Computed values

* Mg1 Ti1 Zn2 (P4/mmm, #123), mercury on the zinc site (Hg_Zn), 1 in every 16 substituted: r2SCAN lattice constant a 4.390 Å, lattice constant c 3.353 Å, mean distance from the doped site to its 14 nearest neighbours 2.986 Å, change in volume per atom 1.385 %